We ran DFT (r2SCAN) on MgTiZn₂ [Fm3̄m, no. 225] and found that its minimum Mg–Zn interatomic distance is 2.74 Å and its minimum Ti–Zn interatomic distance is 2.74 Å. We ran r2SCAN+rVV10 on Cs₅NbO₄F₂ [Amm2, no. 38] and found that its electron effective mass along [010] is 0.53 m0, its c-axis electron effective mass is 0.61 m0 and its effective electron mass in the a direction is 0.65 m0. We ran DFT (r2SCAN) on Y₂Au₃Ga₄Al [P4̄m2, no. 115] and found that its zz component of the Y electric-field-gradient tensor in its principal axis system is 5.24 ×10²¹ V/m², its yttrium electric field gradient (EFG) asymmetry parameter is 0.14, its zz component of the Al electric-field-gradient tensor in its principal axis system is -1.50 ×10²¹ V/m², its aluminum electric field gradient (EFG) asymmetry parameter is 0.00, its modulus of the aluminum nuclear quadrupole coupling e²Qq/h is 5.33 MHz and its highest Al NQR frequency is 1.60 MHz. We ran r2SCAN+rVV10 on NaInAl₂Br₈ [P3̄m1, no. 164] and found that its electron density-of-states effective mass is 0.68 m0, its effective conduction band density of states (300 K) is 1.4e+19 per cm³, its energy separation between the two lowest conduction bands is 0.35 eV, its hole effective mass is 2.3 m0, its hole DOS mass mdh is 3.6 m0 and its hole effective density of states (Nv) at 300 K is 1.7e+20 per cm³. When Ba₂PbIrO₆ [C2/m, no. 12] is calculated with DFT (r2SCAN), the atomic volume is 15.9 Å3/atom. We ran DFT (r2SCAN) on BaLaBiO₄ [Imma, no. 74] and found that its electron effective mass is 0.77 m0. We ran DFT (r2SCAN) on Sc₂PtZn₂ [Cmmm, no. 65] and found that its DOS at the Fermi level (SOC included) is 0.51 per eV per atom and its cohesive energy including spin-orbit coupling is 3.91 eV atom⁻¹. We ran DFT (r2SCAN) on BiOs₂O₆ [C2/c, no. 15] and found that its occupation n_2p per O atom is 4.9 and its centroid of the occupied O 2p PDOS (EF = 0) is -5.14 eV. When FeRh₆Ir [P4/mmm, no. 123] is calculated with DFT (r2SCAN), the calculated fundamental gap including spin–orbit effects is 0.00 eV. When Ni₇Pd₂As₂ [P1̄, no. 2] is calculated with DFT (r2SCAN), the intraband plasma frequency is 2.53 eV, the root-mean-square Fermi velocity is 2.10 ×10⁵ m/s, the ρ0λ product is 17.5 ×10⁻¹⁶ Ω m², the ωp,min is 2.02 eV, the largest principal value of ωp is 2.83 eV and the best-axis ρλ is 14.0 ×10⁻¹⁶ Ω m². When Ca₅Au₂Zn [I4/mcm, no. 140] is calculated with DFT (r2SCAN), the unscreened plasma energy of the conduction electrons is 3.16 eV, the unscreened plasma energy (minimum over polarisation directions) is 3.00 eV, the first (lowest) plasmon energy is 10.45 eV, the −Re(ε)/Im(ε) at a wavelength of 633 nm is 1.1, the solar energy absorption of an opaque layer is 28 % and the T_lum (film thickness 10 nm) is 44 %. We ran DFT (r2SCAN) on MgFe₄Ge₆ [I4̄2m, no. 121] and found that its density of states at the Fermi level is 0.13 per eV per atom. We ran r2SCAN+rVV10 on ordered GaTeI₀.₅Br₀.₅ [Cm, no. 8] and found that its b-axis hole effective mass is 0.55 m0, its hole mass along an axis tilted 20° from [101] is 1.4 m0 and its hole mass along an axis tilted 23° from [101̄] is 2.3 m0. We ran DFT (r2SCAN) on La6C2O3N [C2/m] and found that its average interband contribution to Im(ε) in the 800–2500 nm range is 2.9. We ran DFT (r2SCAN) on Ni₅RhCu₂ [Immm, no. 71] and found that its C11 is 368 GPa, its C12 is 91.9 GPa, its C13 is 171 GPa, its C22 is 348 GPa, its C23 is 172 GPa and its C33 is 278 GPa. We ran r2SCAN+U on Rb₃Cu₂InF₉ [C2/m, no. 12] and found that its transport spin polarization is -100 %.